At the DFT (PBEsol) level, the band of the antisymmetric C-H stretch of CH3 bonded to N (the lower in wavenumber of 2 such; 5 modes per cell) at the reacting site after the step La-O-H* + Hf(NMe2)4 → La-O-Hf(NMe2)3* + HNMe2 (earlier: LaCp3 binds at O-H and loses Cp as CpH, then H2O replaces the grafted group's Cp with OH, releasing CpH (twice)) on α-cristobalite SiO2(101) with 4.9 single silanols per nm² (1.6 nm² cell) (remark: another conformer than in r2SCAN+rVV10; other bonds also changed, which the equation doesn't show; the product may have lower forms) shows an average length of the stretching bonds of 1.112 Å.